DFT results

Q: What does vdW-DF2 give for NH₃/Ru(0001), clean surface (coverage 0.99 × 10¹⁴ cm⁻², molecular state)?
A: The minimum N-Ru distance between adsorbate N and surface Ru is 2.29 Å.